First-principles data

compound	symmetry	case	functional	workfunction [eV]	experiment
Y2Ni2Sn	Immm	(101) surface, ending in half a plane of Y over Sn	r²SCAN	3.7	-
Pd₂Si₂Tm	I4/mmm, No. 139	(001) face, top layer a half layer of Tm, then Si	r²SCAN	3.1	-
Cu₂MnS₈Ti₃	R3̄m, No. 166	(101̄1) face, top layer Cu, then 4 S	r²SCAN	5.8	-
Ti6Pb2O	P-3m1	(10-11) surface, ending in half a plane of Pb over Ti	r²SCAN	3.5	-
Pd5AgP	P4/mmm	(100) surface, ending in Pd2Ag over Pd3P	r²SCAN	4.5	-
BiLa₂	I4/mmm, No. 139	(101) face, top layer La, then Bi	r2SCAN+rVV10	2.9	-
Y5Ga3	C2/m	(110) surface, ending in Y over Y and Y	r²SCAN	3.1	-
BaGe₂Mn₂	I4/mmm, No. 139	(101) face, top layer Ge, then Mn	r²SCAN	4.5	-
ordered La₃IrTe₀.₅Se₁.₅	C2/m, No. 12	(001) face, top layer Te, then La	r2SCAN+rVV10	4.4	-
Ru₃Sn₇	Im3̄m, No. 229	(100) face, top layer a half layer of Sn, then RuSn₄	r²SCAN	4.4	-
AgIn3As2Te2	P-4m2	(101) surface, ending in As over In and Te	r2SCAN+rVV10	5.5	-
O₆Y₃Zr	R3̄, No. 148	(213̄4) face, top layer Y, then YO₂, Y and Zr₂O₈	r²SCAN	2.8	-
Bi₂PdRhSr	P2₁/m, No. 11	(001) face, top layer a half layer of Sr, then Bi	r2SCAN+rVV10	2.3	-
hcp yttrium	-	(101̄0) face, top layer Y, then Y	r²SCAN	3.3	Y (P63/mmc): work function 3.23 eV
Cu₆S₄Tl	I4/mmm, No. 139	(102) face, top layer a half layer of Cu, then S	r²SCAN	4.8	-
O₉Ru₃Sr	P2₁/m, No. 11	(010) face, top layer SrO₃, then 3 O	r²SCAN	4.7	-